C substituting for Si close to the interface between SiO$_2$ and 4H-SiC(1$\bar{1}$00), in 4H-SiC, d = 2.8 Å from interface 1, site CN = 4 (C)
functional: TASK
remark: one site in one model; shallow levels aren't counted
stable charge state across the 4H-SiC band gap: 0.00 e